{"compound": "C13H11CuN3O2S", "space_group": "P-1", "method": "r2SCAN+rVV10", "on-site magnetic moment m_Cu [μB]": 0.68}
{"compound": "Sc4Sn intermetallic", "space_group": "Imma", "method": "r²SCAN", "on-site magnetic moment m_Sn [μB]": -0.09}
{"compound": "GdFe(CN)6·4H2O", "space_group": "Cmcm", "method": "r2SCAN+rVV10", "on-site magnetic moment m_Gd [μB]": 6.89, "on-site magnetic moment m_Fe [μB]": -0.86}
{"compound": "YSc5", "space_group": "R32", "method": "r²SCAN", "on-site magnetic moment m_Y [μB]": 0.31}
{"compound": "Ba3MgGa3", "space_group": "P63/mmc", "method": "r²SCAN", "on-site magnetic moment m_Mg [μB]": 0.06}
{"compound": "Rb2CuCr4O14·2H2O", "space_group": "P-1", "method": "r²SCAN", "on-site magnetic moment m_Cu [μB]": 0.71}
{"compound": "CuPdP2O7", "space_group": "C2/c", "method": "r2SCAN+U", "on-site magnetic moment m_Cu [μB]": 0.75}
{"compound": "Sc2NiGe2", "space_group": "C2/m", "method": "r²SCAN", "on-site magnetic moment m_Ni [μB]": 0.06}
{"compound": "Ni4AuGa intermetallic", "space_group": "C2/m", "method": "r²SCAN", "on-site magnetic moment m_Au [μB]": 0.04}
{"compound": "vanadyl selenite (VO(SeO3))", "space_group": "P21/c", "method": "r2SCAN+U", "on-site magnetic moment m_V [μB]": 0.72}
{"compound": "GaCr(BO3)2", "space_group": "R-3", "method": "r2SCAN+U", "on-site magnetic moment m_Cr [μB]": 2.48}
{"compound": "V2MnCo9", "space_group": "P4/mmm", "method": "r²SCAN", "on-site magnetic moment m_V [μB]": -1.26, "on-site magnetic moment m_Mn [μB]": 3.52}
{"compound": "Tl3Cu2SnBr9 (thallium copper tin bromide)", "space_group": "P-3m1", "method": "r2SCAN+rVV10", "on-site magnetic moment m_Cu [μB]": 0.13}
{"compound": "FeIrO5 (iron iridium oxide)", "space_group": "P-1", "method": "r2SCAN+U", "on-site magnetic moment m_Fe [μB]": 3.78}
{"compound": "Nb5VRh2", "space_group": "P-4m2", "method": "r²SCAN", "on-site magnetic moment m_V [μB]": 0.69}
{"compound": "La6Co13In", "space_group": "I4/mcm", "method": "r²SCAN", "on-site magnetic moment m_In [μB]": -0.06}